Computed values

We ran HSE06 on a Hg atom occupying an Al lattice site in corundum (aluminum oxide) (charge +2, spin 1/2, about C1 symmetry, nucleus: O with 3 Al at 1.93 to 2.11 Å and 1 Hg at 2.05 Å, 2.68 Å from the atom with the most spin) and found that its Np↑ − Np↓ in the atom's PAW sphere is 0.054 electrons. We ran HSE06 on the Al-Al pair (Al_Zr–Al_Zr) in monoclinic zirconium dioxide (charge -1, spin 1/2, about C1 symmetry, nucleus: O with 1 Al at 1.84 Å and 2 Zr at 2.19 to 2.23 Å, 2.4 Å from the atom with the most spin) (remark: this charge is never the stable one) and found that its Np↑ − Np↓ in the atom's PAW sphere is 0.152 electrons. We ran HSE06 on N on O's site next to Y on Hf's site in monoclinic HfO2 (P21/c) (charge -1, spin 1/2, on the O site with 4 Hf at a mean 2.20 Å, about C1 symmetry, nucleus: O with 4 Hf at 2.12 to 2.30 Å, 2.6 Å from the atom with the most spin) (remark: this charge is never the stable one) and found that its Np↑ − Np↓ in the atom's PAW sphere is 0.025 electrons. When the La-vacancy pair (La_Hf–V_O) in HZO (Pc, #7) (polar orthorhombic phase, Hf and Zr in alternate (001) planes, charge +2, spin 1/2, on the O site with 2 Hf and 1 Zr at a mean 2.11 Å, about C1 symmetry, nucleus: O with 1 Hf at 2.01 Å, 1 Zr at 2.15 Å and 1 La at 2.46 Å, 2.33 Å from the atom with the most spin) is calculated with HSE06 (remark: the defect's images may have set the spin's place), the Np↑ − Np↓ in the atom's PAW sphere is 0.265 electrons.